Simulation summary

| formula | space group | system | method | transition level ε(1-/1+) measured from the VBM [eV] | transition level ε(1-/1+) measured down from the CBM [eV] |
|---|---|---|---|---|---|
| AgCuAl2Te4 | I-4 | Mg on Cu's site | r²SCAN+rVV10 with HSE06 band edges | 1.90 | 0.22 |